Calculated properties

With a learned potential, harmonic, on a structure that the potential relaxed and DFT didn't, we obtain for orthorhombic NiCoF$_4$ (space group Cmmm, No. 65) a lowest optical phonon at Γ (negative if imaginary) by a learned potential of 66 cm⁻¹, a highest phonon at Γ without the LO shift by a learned potential of 538 cm⁻¹, a lowest phonon among the waves that double the cell (negative if imaginary) by a learned potential of 78 cm⁻¹, a most imaginary phonon (negative, or 0 if there is none) by a learned potential of 0 cm⁻¹, a top of the phonon spectrum by a learned potential of 542 cm⁻¹ and a mean phonon frequency by a learned potential of 287 cm⁻¹.
Calculations on orthorhombic Y$_2$NbRu$_3$ (space group Cmmm, No. 65) with isotropic Eliashberg theory in PBEsol yield a superconducting temperature by isotropic Eliashberg theory of 0.0 K.